Calculated properties

According to PW91, δ-Al3Ni2 (+2% uniaxial deformation along [0001]) has a theoretical band gap of 0.00 eV.